Computed values

formula & symmetry & case & method & formation energy [eV per atom] \\
\hline
Na2RhSbSe4 & P2/m, monoclinic & superlattice, 1/1 stacking & DFT (PBEsol) & -0.6 \\